Computed values

Within r2SCAN, an O atom (neighbours In at 2.04 Å (which has 5 O), In at 2.10 Å (5 O), In at 2.15 Å (6 O); 3.01 Å from the defect) at an O vacancy holding one H (charge 0; as H on metal; the missing O was bonded to 1 In and 2 Zn; nearest metals Zn at 1.3 Å, Zn at 2.1 Å, In at 2.1 Å, Ga at 3.1 Å and Zn at 3.7 Å) in underdense amorphous InGaZnO4 of density 5.53 g/cm³ (remark: a learned potential made the glass; it may ionize in a larger cell; this form is never the stable one in HSE06) is found to have a net s spin on the atom (in its PAW sphere) of 0.006 electrons and a net p spin on the atom (in its PAW sphere) of 0.069 electrons.